| Crystal | Symmetry | System | Functional | Result |
|---|---|---|---|---|
| tetragonal Ba2ZnF6 | I4/mmm, No. 139 | (110) plane strained biaxially by -3%, remaining dimensions unchanged | GGA-PBEsol | theoretical bandgap 4.96 eV |
| rock-salt CdO | - | biaxially strained by -1% in the (001) plane | vdW-DF3-opt2 | electronic DOS in a window of about ±0.2 eV centered on the Fermi energy 0.198 states/eV per atom; average Fermi velocity 2.261 10⁵ m/s; strain energy per atom 1.783 meV atom⁻¹; mean in-plane normal stress in the tension-positive convention -2.142 GPa |
| triclinic ordered Si0.5Ge1.5N2O | P1, No. 1 | - | evGW@r2SCAN | theoretical smallest direct gap 6.263 eV |
| monoclinic Zr2Co2Cu | C2/c, No. 15 | - | PET-OMat-S (machine-learned potential) | G_VRH 35.61 GPa; E_VRH 98.41 GPa; ν_VRH 0.382; longitudinal sound speed in the polycrystalline material 4.882 km/s; transverse elastic wave velocity in the polycrystal 2.134 km/s; Debye characteristic temperature from elastic data 288.0 K |
| trigonal TeAs2 | P-3m1, No. 164 | - | MACE-MPA-0+D3(BJ) (machine-learned potential) | cell volume per atom 24.3 Å³/atom |
| tetragonal TiW | I41/amd, No. 141 | - | r²SCAN | lattice parameter along the a axis 4.500 angstrom; c lattice constant 6.358 angstrom; ρ 11.95 g cm⁻³; nearest-neighbor distance averaged over all atoms 2.755 angstrom |
| BaLaFeSnO6 | Pc | on the lattice of SrLaFeSnO6 | HSE | magnetic moment 0.50 Bohr magnetons per atom |
| tetragonal Ca2LaInSi | I4mm, No. 107 | - | PET-MAD-S 1.6 (machine-learned potential) | lowest q = 0 optical phonon frequency ν_opt (minus sign if imaginary) 75.90 cm-1 |